- Si in Fd$\bar{3}$m, cubic, 90° Shockley partial dislocation with an C interstitial, Burgers vector 1/6⟨112⟩, line along ⟨110⟩, glide plane (111), core structure: glide set, with the double-period reconstruction, one defect per 15.4 Å of line: HSE06 on r2SCAN geometries (remark: the same calculation in r2SCAN missed its lab check) E$_{b}$ to the dislocation (q = 0, E$_{b}$ > 0 attractive) 1.87 eV, E$_{b}$ to the dislocation (q = +1, E$_{b}$ > 0 attractive) 1.70 eV